Computed values

r²SCAN+rVV10 run on a-SiO2 surface, OH coverage 4.1 nm⁻², reaction O-H* + (O)2SiCl2* → (O)3SiCl* + HCl (later ligand exchange; following O-H* + SiCl4 → O-SiCl3* + HCl and then O-H* + O-SiCl3* → (O)2SiCl2* + HCl; the grafted Si is bonded to two O of the surface), 1.45 nm² simulation cell (remark: this method missed its lab check on barriers; a higher saddle may lie on the way; may be largely strain; one patch of a glass that a learned potential made) finished: activation energy = 1.96 eV, Ea,rev (from adsorbed products) = 1.17 eV
r²SCAN+rVV10 run on otherwise clean Si(001)-2×1 at ε∥ = −3.0%, reaction Cl* + H* → HCl(g) (recombinative desorption) at neighbouring atoms of two dimers in one row (Si-Cl and Si-H), 2.22 nm² simulation cell (remark: this method missed its lab check on barriers; a state with two lone dangling bonds may have a lower, spin-polarized form; no saddle was found) finished: activation energy = 2.64 eV